First-principles data

crystal; symmetry; method; N(E) within ~0.4 eV of E_F [states/eV per atom]
Sc4SnGeS2; No. 10; TM; 0.543